Simulation summary

With optB88-vdW//rev-vdW-DF2, we obtain for (CH3)3CNH2 on MeCp-covered Ir(111) (MeCp coverage 1.9 nm⁻²) (A = 1.61 nm²) (remark: the same calculation in rev-vdW-DF2 missed its lab check on clean surfaces; the clean surface's cell may differ in width) a change in E_ads with respect to the pristine surface (positive = less strongly bound) of 0.20 eV.